TS of the protolysis InCl2I(g) + HI(g) → InClI2(g) + HCl(g), singlet pathway by ωB97X-D3(BJ) → imag. freq. (abs. value) 512 cm^-1, Hirshfeld group charge Q of the atoms originating from the first reactant -0.12 e